[PBEsol] MnFePtNi [P4mm], -2.4% biaxial strain parallel to (110): net moment = 1.82 μB/atom
[LDA] FeAu₂Ni [P4/mmm] (remark: not the ground state): net moment = 0.88 μB/atom
[PBEsol] Na₂RuO₃ [C2/m]: net moment = 0.33 μB/atom
[RPBE] CrTaSe4, sheet: net moment = 0.45 μB/atom
[PBE] TaMnSb [Pnma]: net moment = 0.00 μB/atom
[HSE06] CuNiCl4 [Cmmm] (remark: doubtful): net moment = 0.17 μB/atom
[PBE] Mn2AgAl [P4/mmm], spins ferromagnetic: net moment = 1.37 μB/atom
[r2SCAN+rVV10] Na6MnCl8 [Fm-3m]: net moment = 0.33 μB/atom